{"formula": "TaSbO₅", "sg": "Pmc2₁, no. 26", "xc": "GGA-PBE", "remark": "doubtful", "hole mass (harmonic mean over directions) [m_e]": 3.165}
{"formula": "Li2ZrF6", "sg": "P-31m", "xc": "GGA-PBEsol", "remark": "doubtful", "hole mass (harmonic mean over directions) [m_e]": 2.159}
{"formula": "SiO₂", "sg": "Pna2₁, no. 33", "case": "uniaxially strained by -3% along [001]", "xc": "PW91", "remark": "doubtful", "hole mass (harmonic mean over directions) [m_e]": 2.117}
{"formula": "Sc2TiSiO7", "sg": "Cm", "xc": "GGA-PBEsol", "remark": "doubtful", "hole mass (harmonic mean over directions) [m_e]": 4.767}
{"formula": "HfS3", "sg": "P21/m", "case": "+3% biaxial strain in the (001) plane", "xc": "PBE+D3(BJ)", "remark": "doubtful", "hole mass (harmonic mean over directions) [m_e]": 1.169}
{"formula": "In3ScO6", "sg": "R3", "xc": "GGA-PBE", "remark": "doubtful", "hole mass (harmonic mean over directions) [m_e]": 2.086}
{"formula": "GaAl₃N₄", "sg": "Pm, no. 6", "xc": "r²SCAN", "hole mass (harmonic mean over directions) [m_e]": 0.715}
{"formula": "β-Si₃N₄", "case": "+1.5% equibiaxial strain in (112̄0)", "xc": "PBE+D3(BJ)", "hole mass (harmonic mean over directions) [m_e]": 0.991, "energy relative to the unstrained cell [meV/atom]": 6.608, "mean in-plane stress, positive in tension [GPa]": 6.580}